First-principles data

SnCl4 adsorbed on amorphous HfO2 with 6.7 OH per nm² (1.19 nm² cell) was studied in transition-state theory on optB88-vdW//r²SCAN+rVV10 (remark: not checked against measurements; one patch of a glass that a learned potential made), where its Arrhenius activation energy of molecular desorption at 250 °C equals 1.84 eV, its log10 of the molecular desorption rate constant in s⁻¹ at 150 °C equals -4.0, its log10 of the molecular desorption rate constant in s⁻¹ at 250 °C equals 0.2, its log10 of the molecular desorption rate constant in s⁻¹ at 350 °C equals 3.0 and its log10 of the molecular desorption rate constant in s⁻¹ at 450 °C equals 5.0.

Within LAK on r²SCAN geometries, a Ga atom (neighbours O at 1.80, 1.85 and 1.86 Å; nearest metal Zn at 2.81 Å; 1.59 Å from the defect) with the most spin in its sphere at an O vacancy holding one H (charge 0; as H on metal; the missing O was bonded to 2 Ga and 1 Zn; nearest metals Ga at 1.6 Å, Zn at 2.1 Å, Ga at 2.3 Å, Ga at 3.1 Å and Zn at 3.1 Å) in amorphous In-Ga-Zn oxide (In:Ga:Zn = 1:2:1) (remark: not checked against measurements; a learned potential made the glass; the isotropic part lacks core polarization; this form is never the stable one in HSE06) is found to have an a_iso for ⁶⁹Ga of 1490 MHz, a ⁶⁹Ga hyperfine tensor eigenvalue closest to zero of 1413 MHz, an intermediate-magnitude principal value of the ⁶⁹Ga hyperfine tensor of 1416 MHz and a ⁶⁹Ga hyperfine principal value (largest in magnitude) of 1642 MHz.

Within HSE06 on r²SCAN geometries, the twin-like I3 (T2) stacking fault on (0001) planes in boron nitride (BN) [P6_3mc, #186] (periodic images 50 Å apart) (remark: a shift away from the gap comes only from the repetition) is found to have a theoretical band gap reduction of -0.049 eV, a valence band maximum relative to that of the perfect crystal of -0.001 eV and a conduction band offset relative to the perfect crystal (positive upward) of 0.048 eV.

Within PBEsol, intergranular diffusion of Mn along the Σ5 (210)[001] symmetrical tilt boundary in fcc Cu (remark: the same calculation in r2SCAN missed its lab check) is found to have a substitutional manganese energy relative to the most stable manganese state there of 0.00 eV, a relative energy of the substitutional Mn–vacancy pair on Cu sites, referenced to the most stable Mn state there of 0.20 eV and an energy of interstitial or interstitialcy Mn above the most favourable Mn configuration there of 0.21 eV.

the (201) symmetric tilt boundary about the [010] axis in β-phase Sn was studied in r²SCAN (remark: not checked against measurements; r2SCAN puts another bulk phase lower; a lower structure may exist; may depend on the cell's size; the boundary is a wide layer), where its work of separation relative to the crystal's relaxed free surfaces equals 0.77 J/m².

The reaction H(g) + SiH3* → SiH2* + H2(g) (abstraction by a radical) at a surface Si atom at a step's edge on otherwise H-terminated 4H-SiC(000-1) with bilayer steps (Si-H at a neighbouring site, 2.62 nm² periodic surface cell) was studied in HSE06-D3(BJ)//r²SCAN+rVV10 (remark: not checked against measurements), where its reaction energy with both reactants and products at infinite separation equals -0.78 eV, its reaction energy from separated reactants to adsorbed products, before desorption equals -0.85 eV and its ΔE_des of the gaseous product equals 0.06 eV.

Within r²SCAN+rVV10, a free-standing (112) slab of tetragonal (P42/nmc) Hf0.5Zr0.5O2 with 8 cation layers (indices in the a, b, c = 3.6, 3.6, 5.2 Å setting, Hf/Zr alternating plane by plane, after adsorption of 4 H2O per side per 37 Å² cell) (remark: not checked against measurements; it may have no barrier to the lower form; only metastable) is found to have a surface stress along the 5.06 Å cell edge (tensile positive) of 1.38 N/m, a transverse surface stress (90° to the 5.06 Å cell axis, tensile > 0) of 0.97 N/m and a shear surface stress along the 5.06 Å cell edge (absolute value) of 0.00 N/m.

the gas-phase reaction Rh(MeCp)(cod) → Rh(MeCp) + cod (cod: 1,5-cyclooctadiene) was studied in PBE0-D3(BJ) (remark: not checked against measurements), where its enthalpy of bond dissociation at 298 K equals 358.8 kJ mol⁻¹ and its molar reaction entropy Δ_rS_m at 298 K and 1 bar equals 225 J/(mol K).

Within r²SCAN, H interstitial in an amorphous In-Ga mixed oxide (In:Ga = 1:5 by moles of metal) (realization no. 7 of the 180-atom cell) (remark: a learned potential made the glass; the activation energy is too high, to judge by measurements) is found to have a long-range migration enthalpy Em from the ground-state site, q = +1 of 1.29 eV.

The reaction Si-N + HF → Si-F + H-N of one molecule with one Si-N bond in hydrogenated amorphous silicon carbonitride (SiCN:H) with 39% H (modelled as Si36N22C28H54) (at one 1.77 Å bond picked for a low transition state, with the attacked Si bonded to 1 H and 3 N, and the leaving N to 1 H and 2 Si at angles of 114° and 126° to the bond, in the product) was studied in r²SCAN+rVV10 (remark: the glass is a bond-switching model), where its Si···N separation of the attacked centre and the leaving atom equals 2.89 angstrom, its internuclear distance r between the attacked silicon and the fluorine of the attacking molecule equals 1.64 angstrom, its F(molecule)–H(transferred) distance equals 2.39 angstrom and its distance d(N–H) between the leaving and transferred atoms equals 1.02 angstrom.

a shorted metal-ferroelectric-metal structure of Pca2_1 Hf0.5Zr0.5O2(001) with W(110) as top and bottom electrodes (8 cation planes thick, ordered alloy, bcc W strained to fit the film, abrupt single-domain model, polarization counted from cubic fluorite, with Nb in place of all the outermost cations and 1/2 O added for each outermost cation at its top interface, polarized toward the top interface) was studied in PBEsol on r²SCAN+rVV10 geometries (remark: the same calculation in HSE06 missed its lab check), where its electron SBH at the interface on the tail side of the polarization vector equals 1.32 eV, its electron barrier Φe at the interface with positive bound polarization charge equals 1.29 eV, its EF − EV at the interface that the polarisation points away from equals 2.72 eV and its hole Schottky barrier height with polarization pointing toward the interface equals 2.75 eV.

TiPdSi [Pnma] (r2SCAN structure, axes b < a < c) was studied in r²SCAN + spin-orbit coupling + Boltzmann transport with a constant mean free path (remark: the same calculation in r2SCAN missed its lab check; a component's sign depends on the scattering that is assumed), where its normal Hall coefficient at 295 K (low field along a, negative for n-type conduction) equals 10.8 ×10⁻¹⁰ m³/C, its 295 K ordinary Hall coeff. (low field, B along b, − for electrons, + for holes) equals 98.9 ×10⁻¹⁰ m³/C, its ordinary part of the weak-field Hall coefficient at 295 K for H//c (RH < 0 if electron-like) equals 38.4 ×10⁻¹⁰ m³/C and its ordinary Hall effect (OHE) coefficient averaged over orientations at 295 K (weak field, negative for electrons) equals 49.4 ×10⁻¹⁰ m³/C.

perovskite SrTiO3 with 1 Sr replaced by Cd in a supercell of 4 formula units (stress-free, space group Amm2, pseudocubic axes a ≤ b ≤ c, single domain at 0 K and fixed strain) was studied in LDA (remark: the same calculation in r2SCAN+rVV10 missed its lab check; functionals disagree on how polar it is; the cell is polar, so this may be a frozen ferroelectric's response; omits the quantum motion that keeps real SrTiO3 non-polar), where its a-axis large-signal dielectric constant κ for a ±1 MV/cm field swing equals 186, its P_ind along a at 1 MV/cm equals 16.36 μC cm⁻² and its energy storage density at 1 MV/cm along the a axis equals 5.88 J/cm³.

Within r²SCAN-D4//ωB97X-D3(BJ), dissociative ionization of gas-phase ScH3 by electron impact to give ScH2⁺ + H + 2e⁻ (remark: not checked against measurements; a ground state's spin is unsure) is found to have a thermodynamic threshold (T = 0 K) of 9.63 eV.

AsH3 adsorbate on a dried a-SiO2 slab with strained, exposed Si and 1.4 free OH groups/nm² (non-dissociative adsorption, θ = 0.69 nm⁻²) was studied in r²SCAN+rVV10 (remark: one small patch, and a learned potential made the glass; the surface is metastable, as it has a lower form), where its shortest bond from adsorbate As to surface Si equals 2.51 angstrom and its maximum change in As–H bond length upon adsorption equals -0.020 angstrom.

Within HSE06 on r²SCAN geometries, a Ga atom (bonded to 4 O; 2.40 Å from the defect) at interstitial H (charge -1; as a hydroxyl; nearest metals Ga at 2.4 Å, Zn at 2.6 Å, Ga at 2.6 Å, In at 2.7 Å and In at 2.9 Å) in amorphous InGaZnO4 (cooled at 3 K/ps) (remark: such values missed their lab check; a learned potential made the glass; metals trap two of the electrons, and in HSE06 such forms are almost never as stable as charge +1; includes a lasting rearrangement of the glass) is found to have a ⁷¹Ga C_Q of -11.1 MHz.

Within optB88-vdW//rev-vdW-DF2, the conversion of surface-bound NH3 to surface-bound NH2 and one H adatom on Rh(111) with acac preadsorbed at an areal density of 1.9 nm⁻² (1.57 nm² cell, acac: acetylacetonate) (remark: the same calculation in rev-vdW-DF2 missed its lab check on clean surfaces' barriers; the clean surface's cell may differ in width) is found to have a ΔETS relative to the clean surface (gas-phase reference for both) of -0.04 eV.

A Cl interstitial (Cl_i) in carbon (C) [Fd-3m, #227] (q = +1, no scattering by free electrons or holes) was studied in PBEsol (partly with r²SCAN force constants) + T-matrix and Boltzmann transport (remark: the same calculation in r2SCAN missed its lab check on dopants that give free carriers; rough, as it's largely extrapolated to long waves; from a small supercell, whose images affect the defect strongly), where its lattice thermal conductivity at 300 K for a defect concentration of 1 × 10²¹ cm⁻³ equals 148 W/mK.

F-adsorbed NiSi(010) (0.9 atoms/nm² on the bare surface, Pnma setting with b shortest) (periodic surface cell, 1.13 nm² in area) was studied in r²SCAN+rVV10 (remark: a rebuilt layer, which a real surface needn't reach; the starting surface has a lower form), where its work function equals 4.95 eV and its work function shift with respect to the unmodified surface equals 0.16 eV.

Within rev-vdW-DF2, a pseudomorphic Pd film on the bare Ti-terminated TiN(111) surface (remark: the same calculation in r2SCAN+rVV10 missed its lab check on wetting; the slab's magnetism may be an artefact) is found to have an energy per atom to add ML 1, referenced to strain-free bulk metal (negative if wetting) of -1.16 eV, a layer 2 addition energy per atom, relative to the equilibrium bulk metal of 0.31 eV, a layer 3 addition energy per atom, relative to the equilibrium bulk metal of 0.20 eV, a change in surface energy on adding the first monolayer, relative to the bulk metal of -2.41 J/m² and a −E_ads per atom for the first monolayer, relative to free atoms (positive = bound) of 5.18 eV.

AlEt3 adsorbed on Si(100)-(2×1), with one Cl on each dimer atom (coverage 0.85 per nm², intact) was studied in ωB97M-V//r²SCAN+rVV10 (remark: not checked against measurements; counts from the monomer, though the vapour can be largely dimers; at best metastable, as a reacted form is lower in r2SCAN+rVV10), where its ΔE_ads (negative means binding) equals -0.63 eV.

the fragmentation of adsorbed CHCHCHCC into CHCHCH and C2 adspecies on Al-terminated RuAl(100) was studied in harmonic transition-state theory on rev-vdW-DF2 (remark: this method missed its lab check on barriers; the barrier may be too low, as DFT didn't follow the whole path), where its log10(k1/s⁻¹), forward step, T = 200 °C equals 1.8, its log10(k1/s⁻¹), forward step, T = 300 °C equals 3.8, its log10(k1/s⁻¹), forward step, T = 400 °C equals 5.3 and its base-10 logarithm of the per-site reverse rate constant in s⁻¹ at 300 °C and unit coverages equals 5.2.

The reaction MeSO3H → O3SMe* + H* (by O-H scission; MeSO3H = methanesulfonic acid) on clean tungsten (110) surface (1.13 nm² of surface per supercell) was studied in RPBE//r²SCAN+rVV10 (remark: not checked against measurements), where its E(adsorbed products) − E(separated reactants), with the surface annealed equals -1.62 eV.

Within optB88-vdW//rev-vdW-DF2, the elementary step CH3CH(CH3)CH2C(CH3)CH3* + * → CH3CH(CH3)CHC(CH3)CH3* + H* on Ru(10-11) (remark: the same calculation in rev-vdW-DF2 missed its lab check) is found to have a barrier height from the adsorbed reactant to the transition state of 0.14 eV.